DFT results

amorphous oxide with a metal composition of In:Ga:Zn = 3:1:2, O atom (bonded to 3 In and 1 Zn; 2.82 Å from the defect) at an O vacancy holding one H (charge +1; as H on metal; the missing O was bonded to 3 In and 1 Ga; nearest metals Ga at 1.9 Å, In at 2.2 Å, In at 2.3 Å, In at 2.7 Å and Zn at 3.0 Å) by DFT (r2SCAN) (remark: such values missed their lab check; a learned potential made the glass) => ¹⁷O quadrupolar coupling constant C_Q -2.34 MHz, quadrupolar asymmetry 0.73
aqueous cleavage of the Ge-Si bond of GeH-Si at a corner of a ten-atom cage cut from silicon and capped with H, as on a (111) face, with Si elsewhere (a cluster model of SiGe) by OH⁻, with 3 extra water molecules treated explicitly, 1 mol L⁻¹ etchant, direct pathway involving no adduct by ωB97M-V/SMD//B3LYP-D4 (remark: this method missed its lab check) => first transition-state electronic energy relative to the reactant asymptote (Ge–O formation, Ge–Si scission) 55.0 kJ/mol
Pd_3 cluster on H-terminated 4H-SiC(0001) (one H per top-layer Si atom), putative global minimum, including any reaction with the surface by r²SCAN+rVV10 (remark: this method missed its lab check; it reacts with the surface, and a lower structure may well be missing; this method wrongly makes the bulk metal magnetic) => excess energy per atom relative to the bulk metal 1.07 eV
(101) surface of α-cristobalite SiO2 with 4.9 Q³ silanols/nm², band of the Si-O stretch of OH bonded to In and Si (mixed with the motion of the slab's own bonds; one mode per cell) at the reacting site before the step In-O-H* + HfCl4 → In-O-HfCl3* + HCl (earlier: InMe3 binds at O-H and loses Me as CH4, then H2O replaces the grafted group's Me with OH, releasing CH4 (twice)), A_cell = 1.6 nm² by r²SCAN+rVV10 => mean internuclear distance r of the bonds taking part in the stretch 1.679 Å, Cartesian harmonic force constant k coupling the two atoms along their bond 18.8 eV/Å², relative contribution of the named vibration to the band 60 %
magnesium cluster (n = 6) on a monolayer MoSe2 support, most stable of the structures adsorbed flat by r²SCAN+rVV10 => minimum Mg–Mg distance within the cluster 3.07 Å, nearest-neighbour distance to surface Se 2.83 Å, Bader net charge on the supported cluster (positive = electron-deficient) 3.62 e, total Hirshfeld spin moment of the cluster 0.0 Bohr magnetons, E_adh, frozen free-cluster reference (positive = bound) 3.34 eV
amorphous In-Zn oxide (In:Zn = 2:1), metal with a share of the trapped electrons at interstitial H (charge -1; with two electrons trapped on metals) by LAK ΔSCF on r²SCAN geometries (remark: not checked against measurements; a learned potential made the glass; most sites may ionize in a larger cell; some sites aren't minima in HSE06; most sites include a lasting rearrangement of the glass; most sites are probably less stable than at charge +1) => 1σ spread of the In 3d core-level binding-energy shift over 49 sites where that atom is In 0.30 eV
α-quartz GeO2, Al_Ge-H_i pair, charge 0, atom: O with 1 H at 0.99 Å, 1 Ge at 1.82 Å and 1 Al at 1.89 Å, 1.0 Å from the defect by r²SCAN ΔSCF (remark: such values missed their lab check) => binding-energy shift of the O 1s photoemission peak from its position in the defect-free material 2.08 eV, O 1s initial-state CLS vs. defect-free bulk 1.40 eV, final-state term of the O 1s CLS (referenced to the defect-free bulk) 0.68 eV
amorphous InZnO_x (In/Zn = 5/1), O atom (bonded to 3 In and 1 Zn; 3.07 Å from the defect) at an O vacancy holding two H (charge 0; as two H on metals; the missing O was bonded to 3 In; nearest metals In at 1.8 Å, In at 2.3 Å, In at 2.4 Å, In at 3.1 Å and In at 3.3 Å) by DFT (r2SCAN) (remark: not checked against measurements; a learned potential made the glass; with the core hole its sign may differ) => O 1s binding energy shift in the initial-state approximation, relative to the O mean in the pristine film 0.45 eV, defect-induced initial-state shift in the O 1s binding energy of the same atom 0.13 eV
Si0.5Ge0.5(100)-(2×1) slab with every dimer atom bonded to a single F, etch step (*Si)2(*SiF)GeF + HF(g) → (*Si)2GeF2 + *SiHF (HF breaking the Ge-Si dimer bond), Ge site, starting bonds (Å): F 1.74, Si 2.40, Si 2.41, Si 2.46, cell 1.22 nm² by RPBE//r²SCAN+rVV10 (remark: not checked against measurements; one random arrangement of the alloy) => adsorption energy E_ads prior to reaction, with negative values for exothermic adsorption -0.11 eV
Al-doped Σ3 (111)[1-10] symmetric tilt grain boundary in bcc W, one impurity atom per 0.70 nm² by DFT (r2SCAN) (remark: not checked against measurements) => free surface segregation energy E_seg (bulk W substitutional reference, as-cleaved solute site, exothermic negative) -1.42 eV
ordered Hf0.5Zr0.5O2 (Pc), Sb_Hf, polar orthorhombic phase, Hf and Zr in alternate (001) planes, charge 0, spin 1/2, about C1 symmetry, nucleus: Zr with 7 O at 2.05 to 2.31 Å, 3.6 Å from the atom with the most spin by hybrid DFT (HSE06) (remark: this charge is never the stable one; the isotropic part lacks core polarization) => b(⁹¹Zr) (axial hf coupling, A∥ = a + 2b) -0.26 MHz
*NH3 → *NH2 + *H on Ir(211) predosed with fluorine to 14.6 atoms nm⁻², lateral cell area: 1.09 nm² by rev-vdW-DF2 (remark: not checked against measurements; the layer rearranges into a lower form than its reference; the layer rearranges into a higher form than its reference, and a lower one may exist; the layer has a lower arrangement that the search missed) => reaction energy with each species adsorbed separately 1.85 eV